ωB97M-V/SMD//B3LYP-D4 with no outer waters run on neutral complex [Ag(C3H3O4)(H2O)2] in water, distorted T-shaped, singlet, ligand bound by 1 carboxyl O, protonated at carboxyl O; ligand, in any protonation state: malonate finished: intrinsic atomic orbital charge on Ag = 0.74 e, intrinsic atomic orbital charge on the malonate ligand = -0.86 e, mean intrinsic atomic orbital charge per water ligand = 0.06 e, intrinsic atomic orbital charge on the most positive H = 0.432 e